We ran HSE06 on Zr6Ga2P (P-62m) and found that its single-crystal elastic constant C33 is 203.9 GPa, its single-crystal elastic constant C44 is 91.58 GPa, its ω_max(Γ) of the simulation cell is 379.2 cm⁻¹, its Poisson's ratio (Hill) is 0.246, its longitudinal wave speed cL in a polycrystal is 5.899 km s⁻¹ and its transverse elastic wave velocity in the polycrystal is 3.424 km s⁻¹. We ran PBEsol on Y2Co2Ga (C2/c) and found that its E_f is -0.42 eV/atom. When the (11-20) surface of CaLa2ZrO6 (R-3) (6.0 Å film) is calculated with PBEsol (remark: doubtful: this method may have relaxed the cell to another structure than the given one), the E_vac − E_VBM is 5.57 eV. We ran PET-OMat-S+D3(BJ) (machine-learned potential) on Ti2Sn3S4Se6 (Cm) and found that its E_f is -0.71 eV/atom. We ran LDA on a sheet of CoPtSe4 (P2/m) (1 layer) and found that its density of states N(E) averaged over approximately EF ± 0.2 eV is 0.940 states/eV per atom. We ran r2SCAN on CaAuBi2 (P4/nmm) and found that its V/N is 26.9 A^3/atom. When a neutral Se vacancy (site 2 of 4) in Ga8TeSe4S3 (P3m1) (48-atom cell, from the pure elements) is calculated with r²SCAN+D3(BJ), the ΔEf is 3.20 eV. When Mg4La3 (I4/mmm) is calculated with r2SCAN, the a is 3.497 Å and the unit-cell parameter c is 33.67 Å. We ran r²SCAN+rVV10 on a neutral Se-on-Pt antisite (site 4 of 4) in Pt4SSe5Te2 (P1) (24-atom cell, from the pure elements) and found that its ΔEf is 1.98 eV. When Ta_Pt in L12 Pt3Ag (Pm-3m) (1 out of 24) is calculated with HSE06, the substitution energy E_sub is -2.81 eV. We ran r2SCAN on In_Ge (next to 3 Ge, 2 Ni, 2 Pd and 2 Zr) in Zr2PdNiGe4 (Pm) (1 out of 16) and found that its density of states N(E) averaged over approximately EF ± 0.4 eV is 0.356 states/eV per atom. When Mg_Sb⁰ in Mg2Pd3Sb (P-3m1) (36-atom supercell, referenced to the pure elements) is calculated with LAK (remark: doubtful: it includes the strain energy of another functional's geometry), the ΔEf is -0.73 eV.